First-principles data

RuMoGe, (11-20)-cut slab, thickness ≈ 8 Å, indices referred to the ordered cell, Pd substituted for the outermost Ru by HSE06 hybrid DFT → density of electronic states g(E) within roughly 0.2 eV on either side of the Fermi level 0.546 states/eV per atom
Zr2ZnIn [I4/mmm], (100) surface, 4.3 Å film by BEEF-vdW → density of electronic states g(E) within roughly 0.2 eV on either side of the Fermi level 1.830 states/eV per atom
Ru₂YbSi₂, (100)-cut slab, thickness ≈ 8 Å, Fe substituted for the outermost Ru by r2SCAN meta-GGA (remark: doubtful) → density of electronic states g(E) within roughly 0.2 eV on either side of the Fermi level 0.412 states/eV per atom
GaCoRuV(1 1 0) slab [F-43m, cubic], film thickness 4.1 Å by WC → density of electronic states g(E) within roughly 0.2 eV on either side of the Fermi level 0.760 states/eV per atom, largest local magnetic moment (spin contribution) 0.001 μ_B
AgW₇(1 0 0) slab [Cmmm, orthorhombic], film thickness 6.3 Å by DFT (PBEsol) → density of electronic states g(E) within roughly 0.2 eV on either side of the Fermi level 0.817 states/eV per atom
AgAuMg₂(1 1 0) slab [Fm-3m, cubic], film thickness 18.5 Å by MS-PBEl → density of electronic states g(E) within roughly 0.2 eV on either side of the Fermi level 0.297 states/eV per atom
PtRh₃(0001) slab [P6₃/mmc, hexagonal], film thickness 8.8 Å by DFT (PBEsol) → density of electronic states g(E) within roughly 0.2 eV on either side of the Fermi level 2.051 states/eV per atom
Zr6MoAg [C2/m], (100) surface, 9.3 Å film by r2SCAN+SOC → density of electronic states g(E) within roughly 0.2 eV on either side of the Fermi level 0.965 states/eV per atom
Zn₄Ni₂Y, (100)-cut slab, thickness ≈ 10 Å, indices referred to the ordered cell by r2SCAN meta-GGA → density of electronic states g(E) within roughly 0.2 eV on either side of the Fermi level 0.512 states/eV per atom
In₄Rh(0 0 1) slab [P4/mmm, tetragonal], film thickness 17.9 Å by HSE06 hybrid DFT → density of electronic states g(E) within roughly 0.2 eV on either side of the Fermi level 0.396 states/eV per atom
ZnTa₂Ti₂(0 0 1) slab [Fmmm, orthorhombic], film thickness 11.0 Å by r2SCAN+SOC → density of electronic states g(E) within roughly 0.2 eV on either side of the Fermi level 1.125 states/eV per atom
Al₅TaTi₄(1 1 0) slab [P4/mmm, tetragonal], film thickness 5.9 Å by HISS → density of electronic states g(E) within roughly 0.2 eV on either side of the Fermi level 0.508 states/eV per atom